First-principles data

crystal; symmetry; theory; calculated smallest direct gap [eV]
TiSiO4; Cmmm; GW (G₀W₀@PBE); 2.841